CaZnSe2 [I-42d, No. 122]
functional: PBEsol
remark: doubtful: the cell is unstable against strain in DFT
elastic constant C11: 109.7 GPa
elastic constant C12: 51.43 GPa
elastic constant C13: 33.49 GPa
elastic constant C33: 26.41 GPa
elastic constant C44: 10.96 GPa

TiZr8 [P6/mmm, No. 191]
functional: PBEsol
remark: without LO-TO splitting
highest zone-center phonon: 184 cm-1

Sc3Ir2Hg3 [P-62m]
functional: PBEsol
bulk modulus: 116 GPa

Au5Ga3 [P4/mmm, No. 123], cell parameters taken from Au5Al3
functional: PBEsol
density of states within about 0.2 eV of the Fermi level: 0.286 states/eV per atom

ZrTi7Au2Ag2 [I4mm]
functional: PBEsol
density of states within about 0.4 eV of the Fermi level: 0.764 states/eV per atom

NiAg6Al [P4/mmm]
functional: EAM (force field)
remark: without LO-TO splitting
highest zone-center phonon: 234 cm-1

ordered Al2Sn0.5Ge0.5Te [I-4, No. 82], uniaxially strained by +1.2% along [110]
functional: r²SCAN
volume: 28.7 Å³/atom

Zr5Ga2C3 [R-3m, No. 166]
functional: PBEsol
volume: 15.9 Å³/atom

U2BiN2 [I4/mmm, No. 139], under biaxial strain of +2.4% in the (001) plane
functional: WC
calculated band gap: 0.00 eV

ordered K0.25Rb0.75LiTe [Pmm2, No. 25]
functional: HSE06
calculated band gap: 3.12 eV

Li2Ba2SbBi [P-6m2, No. 187]
functional: PET-MAD-S 1.6 (machine-learned potential)
volume: 32.8 Å³/atom

CS2 [P4_2/mnm, No. 136], at 1 gigapascals
functional: HSE06+D3
volume: 25.8 Å³/atom